First-principles data

With rev-vdW-DF2, we obtain for AsSeCl (space group P21/m) a bulk modulus K of 25 GPa.
Calculations on GeSi11 (space group R3) with DD-RSH-CAM yield a calculated maximum bandgap in the neighbourhood of the Fermi energy of 0.883 eV and a calculated highest occupied to lowest unoccupied eigenvalue gap of 0.883 eV.
Calculations on the (100) surface of PtAu (space group Cmmm) (5.6 Å film) with r2SCAN+SOC yield a surface energy γ of 1.92 J m⁻².
With PBEsol, we obtain for a neutral F vacancy in LaRhPF (space group P4/nmm) (32-atom cell, from the pure elements) a defect formation enthalpy ΔH_f of 5.62 eV.